Computed values

BiIn3Te6 (space group R3m) | optB88-vdW | density of electronic states g(E) within roughly 0.2 eV on either side of the Fermi level: 0.337 states/eV per atom
WMo8 (space group I4/mmm), +2.4% biaxial strain in the (100) plane | DFT-HSE06 | cell volume per atom: 16.0 A^3/atom